DFT results

compound & symmetry & case & method & result \\
\hline
Sc2Rh4ZnAgB & I4mm & - & BEEF-vdW & volume 15.1 A^3/atom \\
Sc2InS & R3m & (11-20) surface, 3.5 Å film & GGA-PBEsol & surface formation energy 1.19 J/m2 \\